{"formula": "Zn4In3MgCa2", "sg": "C222, orthorhombic", "xc": "r2SCAN+rVV10", "remark": "doubtful: it includes the strain energy of another functional's geometry", "mixing enthalpy with respect to I4/mmm CaMg2Zn2 and I4/mmm CaIn2Zn2 [meV per atom]": -21.47}